DFT results

1. Ba3La2UAs6 (C2/m): HSE calculated band gap E_g 1.03 eV
2. La2CoIr3Si4 (P-4m2): r²SCAN atomic volume 17.4 Å³/atom
3. tetragonal GaZrSc₂N (P4/mmm, no. 123): r²SCAN Fermi-level DOS projected onto Sc 3d orbitals (per eV per Sc atom) 0.63, Fermi-level DOS projected onto Zr 4d orbitals (per eV per Zr atom) 0.84, Fermi-level DOS projected onto Ga 4s orbitals (per eV per Ga atom) 0.001, Fermi-level DOS projected onto Ga 4p orbitals (per eV per Ga atom) 0.025, Fermi-level DOS projected onto N 2p orbitals (per eV per N atom) 0.041
4. K3NpBr6 (P21/c): r2SCAN+rVV10 shifted to the HSE06 gap refractive index at 589 nm in a direction 23° from the a axis 1.69, 589 nm refractive index for polarization 56° off the c-axis 1.70, n_b(589 nm) 1.71
5. tetragonal PtRuLaGe₂ (P4/nmm, no. 129): r²SCAN unscreened Drude plasma frequency ħω_p 3.71 eV, smallest principal Drude plasma energy ħω_p 2.61 eV, lowest-energy plasmon 13.70 eV, plasmonic figure of merit −ε′/ε″ at 633 nm 0.02, solar absorptance of an opaque sample 45 %, luminous transmittance T_lum for a 10 nm thin film 28 %
6. MgAl2Te4 (I-4): r2SCAN+rVV10 shear elastic modulus 17.1 GPa, Young's modulus (Y) 43.6 GPa, Poisson ratio 0.27, density 4.33 g/cc, inverse volume compressibility 31.7 GPa, A_U 1.1
7. cubic SnPdIrSc (F4̄3m, no. 216): r²SCAN DOS(E_F) (with SOC) 0.58 per eV per atom
8. Zr2NiN (Cmcm): r²SCAN average interband ε₂ between 800 and 2500 nm 28
9. monoclinic GaInZnMg₂ (P2₁/m, no. 11): r²SCAN energy width ΔE of the hyperbolic window 0.00 eV, average interband ε₂ between 800 and 2500 nm 61
10. tetragonal BiRuMg (P4/nmm, no. 129): r²SCAN avg. Bader charge (Mg) 1.56 e, avg. Bader charge (Ru) -1.08 e, avg. Bader charge (Bi) -0.47 e
11. Tl3Y3PaS8 (R-3m): r2SCAN+rVV10 minimum protactinium–sulfur bond distance d_min 2.74 Å, minimum yttrium–sulfur bond distance d_min 2.74 Å, minimum thallium–sulfur bond distance d_min 3.22 Å
12. La2RhPdP2 (P-6m2): r²SCAN unscreened Drude plasma frequency ħω_p 3.36 eV, smallest principal Drude plasma energy ħω_p 0.83 eV, lowest-energy plasmon 14.35 eV, solar absorptance of an opaque sample 52 %, luminous transmittance T_lum for a 10 nm thin film 45 %, energy width ΔE of the hyperbolic window 0.02 eV
13. C7H5CuN4S (P21/c): r2SCAN+rVV10 shifted to the HSE06 gap calculated optical absorption onset relative to E_g 0.05 eV, direct absorption onset at α = 10 μm⁻¹ 2.76 eV, optical absorption coefficient for vertical transitions at a wavelength of 589 nm 0.00 per μm, limiting efficiency of a 0.5-micrometre-thick solar cell based on the direct absorption spectrum 10.9 %
14. tetragonal Au₂PtPd₃ (P4/mmm, no. 123): r²SCAN interband ε_2 at 3 eV 11, interband ε_2 at 5 eV 4.7
15. monoclinic GaMn₄Ti (C2/m, no. 12): r²SCAN formation enthalpy -0.15 eV/atom
16. tetragonal MnTl₄Cl₆ (P4/mnc, no. 128): r2SCAN+U+rVV10 V_zz at the Tl nucleus 5.32 ×10²¹ V/m², η of the EFG at Tl 0.93, V_zz at the Mn nucleus -3.05 ×10²¹ V/m², η of the EFG at Mn 0.00, magnitude of the Mn quadrupole coupling constant 24.3 MHz, highest Mn NQR frequency 7.30 MHz
17. hexagonal Ti₃AsN₂ (P6₃/mmc, no. 194): r²SCAN ε_1 at 633 nm -12, imaginary part of the dielectric function at 633 nm 18
18. tetragonal Zn₄RhNi₅ (P4/mmm, no. 123): r²SCAN free-carrier plasma frequency 5.48 eV, √⟨v_F²⟩ 5.68 ×10⁵ m/s, ρλ 10.2 ×10⁻¹⁶ Ω m², smallest principal plasma frequency 5.41 eV, highest plasma frequency ω_p in any direction 5.61 eV, resistivity–mean free path product along the best axis 9.72 ×10⁻¹⁶ Ω m²
19. rhombohedral WTaMg₂O₆ (R3, no. 146): r2SCAN+U magnetic moment 0.00 μB/atom
20. trigonal CdTmTlCl₆ (P3̄1c, no. 163): r2SCAN+rVV10 avg. Bader charge (Tl) 0.80 e, avg. Bader charge (Tm) 2.14 e, avg. Bader charge (Cd) 1.24 e, avg. Bader charge (Cl) -0.69 e
21. trigonal CoTeS (P3m1, no. 156): r2SCAN+rVV10 avg. Bader charge (Co) 0.46 e, avg. Bader charge (Te) 0.10 e, avg. Bader charge (S) -0.55 e
22. monoclinic SnP₄ (P2₁/c, no. 14): r²SCAN stiffness coefficient c11 64.8 GPa, stiffness coefficient c12 22.5 GPa, stiffness coefficient c13 48.0 GPa, stiffness coefficient c22 34.1 GPa, stiffness coefficient c23 33.8 GPa, stiffness coefficient c33 84.5 GPa
23. tetragonal Ga₄ZrY (I4̄m2, no. 119): r²SCAN average volume of yttrium atoms by Bader partitioning 16.2 Å3, average volume of zirconium atoms by Bader partitioning 17.3 Å3, average volume of gallium atoms by Bader partitioning 20.6 Å3
24. Ca2Rh4AlSi3 (P-4m2): r²SCAN volume-normalised absorption cross-section of a small spherical particle in water over 400–700 nm 22 μm²/μm³, volume-normalised absorption cross-section of a small spherical particle in water over 700–1350 nm 5.3 μm²/μm³